DFT results

formula & space group & method & remark & ΔE_mix vs. C2/m CaHgAs and C2/m MgHgAs [meV/atom] \\
\hline
As4Ca3Hg4Mg & P1 & DFT (PBEsol) & doubtful: the cell and its end members may not have kept one structure & 24.91 \\